DFT results

When the reaction ScCp2Cl* + Al(N(CH3)2)2* → ScCp2* + Al(N(CH3)2)2Cl* on Al/Sc-terminated Al3Sc(111) is calculated with harmonic transition-state theory on r2SCAN+rVV10//rev-vdW-DF2 (remark: the same calculation in rev-vdW-DF2 missed its lab check on barriers), the log10(kf/s⁻¹) at 200 °C, per site at unit coverages is 6.4, the log10(kf/s⁻¹) at 300 °C, per site at unit coverages is 7.3, the log10(kf/s⁻¹) at 400 °C, per site at unit coverages is 8.0 and the log10 of the reverse rate constant in s⁻¹ at 300 °C, per site at unit coverages is 8.3. When the ring-opening step cyclo[CCCCHCHCH]* -> CCHCHCHCC* on the Ru(101̄5) surface is calculated with harmonic transition-state theory on optB88-vdW//rev-vdW-DF2 (remark: the same calculation in rev-vdW-DF2 missed its lab check on barriers; no saddle, as the path falls straight to the products), the log10(k1/s⁻¹), forward step, T = 200 °C is 8.0, the log10(k1/s⁻¹), forward step, T = 300 °C is 8.8, the log10(k1/s⁻¹), forward step, T = 400 °C is 9.4 and the log10 kr (s⁻¹) for the reverse reaction at 300 °C is 0.3. We ran harmonic transition-state theory on rev-vdW-DF2 on Ta–ligand bond scission (Ta((CH₃)₃CNH)(NH)* → Ta(NH)* + (CH₃)₃CNH*) on the N termination of ε-TaN(101̄1) (remark: this method missed its lab check on barriers) and found that its log10(k1/s⁻¹), forward step, T = 200 °C is 4.8, its log10(k1/s⁻¹), forward step, T = 300 °C is 6.2, its log10(k1/s⁻¹), forward step, T = 400 °C is 7.2 and its log10 of the reverse rate constant in s⁻¹ at 300 °C, per site at unit coverages is 6.5. We ran harmonic transition-state theory on RPBE//rev-vdW-DF2 on HCOOH* → CHOH* + O* on Rh(111) already carrying 6.0 × 10¹⁴ CO/cm² (in-plane cell area 1.01 nm²) and found that its log10(k1/s⁻¹), forward step, T = 200 °C is -5.0, its log10(k1/s⁻¹), forward step, T = 300 °C is -2.1, its log10(k1/s⁻¹), forward step, T = 400 °C is -0.1, its log10 of the reverse rate constant in s⁻¹ at 300 °C, per site at unit coverages is 7.8 and its log10 of the unblocked reaction probability per gas-surface encounter at 300 °C (no blocking by the layer) is -17.0. When the dissociation of SiH₂N(C(CH₃)(NCH₃))(CH₃)* into SiHN(C(CH₃)(NCH₃))(CH₃)* and H* on Ni-terminated δ-Ni₂Si(100) (cell axes b < a < c) is calculated with harmonic transition-state theory on RPBE//rev-vdW-DF2, the log10(k1/s⁻¹), forward step, T = 200 °C is 9.0, the log10(k1/s⁻¹), forward step, T = 300 °C is 9.8, the log10(k1/s⁻¹), forward step, T = 400 °C is 10.4 and the log10 of the reverse rate constant in s⁻¹ at 300 °C, per site at unit coverages is 6.9. When *CH₃CH(CH₃)OH → *CH₃CH(CH₂)OH + *H over Mo(110) is calculated with harmonic transition-state theory on r2SCAN+rVV10//rev-vdW-DF2 (remark: the same calculation in rev-vdW-DF2 missed its lab check on barriers), the log10(k1/s⁻¹), forward step, T = 200 °C is 6.6, the log10(k1/s⁻¹), forward step, T = 300 °C is 7.6, the log10(k1/s⁻¹), forward step, T = 400 °C is 8.3, the log10 of the reverse rate constant in s⁻¹ at 300 °C, per site at unit coverages is 1.8 and the log10 of the reactive uptake coefficient per gas-surface collision at T = 300 °C is -0.1. We ran harmonic transition-state theory on optB88-vdW//rev-vdW-DF2 on Br transfer from adsorbed SiHBr₂ to the Si/Ti-terminated C54-TiSi₂(131) surface (unit cell with a < b < c) to give SiHBr* and Br* (remark: the same calculation in rev-vdW-DF2 missed its lab check on barriers) and found that its log10(k1/s⁻¹), forward step, T = 200 °C is 12.5, its log10(k1/s⁻¹), forward step, T = 300 °C is 12.5, its log10(k1/s⁻¹), forward step, T = 400 °C is 12.5 and its log10 of the reverse rate constant in s⁻¹ at 300 °C, per site at unit coverages is 5.7. When the reaction MoNCl2* + H* → MoNCl* + HCl* on Mo/N-terminated β-Mo2N(001) is calculated with harmonic transition-state theory on rev-vdW-DF2 (remark: this method missed its lab check on barriers; probably too high; no saddle, and the path may rise further), the log10(kf/s⁻¹) at 200 °C, per site at unit coverages is -10.6, the log10(kf/s⁻¹) at 300 °C, per site at unit coverages is -6.1, the log10(kf/s⁻¹) at 400 °C, per site at unit coverages is -2.9 and the log10 of the reverse rate constant in s⁻¹ at 300 °C, per site at unit coverages is 8.4. When the reaction RhCl(PF3)2* + AlCl3* → Rh(PF3)2* + AlCl4* on Al/Rh-terminated RhAl(110) is calculated with harmonic transition-state theory on r2SCAN+rVV10//rev-vdW-DF2 (remark: the same calculation in rev-vdW-DF2 missed its lab check on barriers; only an estimate, as no saddle converged; further bonds break past the saddle), the log10(kf/s⁻¹) at 200 °C, per site at unit coverages is 3.9, the log10(kf/s⁻¹) at 300 °C, per site at unit coverages is 5.3, the log10(kf/s⁻¹) at 400 °C, per site at unit coverages is 6.3 and the log10 of the reverse rate constant in s⁻¹ at 300 °C, per site at unit coverages is 1.6. When the reaction Al(N(CH3)2)(EtCp)* → Al(N(CH3)2)* + (EtCp)* on Al/Co-terminated CoAl(110) is calculated with harmonic transition-state theory on optB88-vdW//rev-vdW-DF2 (remark: the same calculation in rev-vdW-DF2 missed its lab check on barriers; the program warned about an electronic state), the log10(k1/s⁻¹), forward step, T = 200 °C is 10.8, the log10(k1/s⁻¹), forward step, T = 300 °C is 11.4, the log10(k1/s⁻¹), forward step, T = 400 °C is 11.8 and the log10 of the reverse rate constant in s⁻¹ at 300 °C, per site at unit coverages is 8.5. We ran harmonic transition-state theory on optB88-vdW//rev-vdW-DF2 on the H₂* + F* → HF* + H* step on the Si-terminated (110) facet of Mo₃Si (remark: the same calculation in rev-vdW-DF2 missed its lab check on barriers) and found that its log10(kf/s⁻¹) at 200 °C, per site at unit coverages is -0.4, its log10(kf/s⁻¹) at 300 °C, per site at unit coverages is 2.2, its log10(kf/s⁻¹) at 400 °C, per site at unit coverages is 4.0 and its log10 of the reverse rate constant in s⁻¹ at 300 °C, per site at unit coverages is 13.1. We ran harmonic transition-state theory on r2SCAN+rVV10//rev-vdW-DF2 on bond cleavage in CHCHCHCHC* to yield CHCHCHC* and CH* on the Si-terminated TiSi(210) slab (bulk cell with b < c < a) (remark: the same calculation in rev-vdW-DF2 missed its lab check on barriers; the barrier may be too low, as DFT didn't follow the whole path) and found that its log10(k1/s⁻¹), forward step, T = 200 °C is 0.8, its log10(k1/s⁻¹), forward step, T = 300 °C is 2.9, its log10(k1/s⁻¹), forward step, T = 400 °C is 4.5 and its log10 of the reverse rate constant in s⁻¹ at 300 °C, per site at unit coverages is 1.7.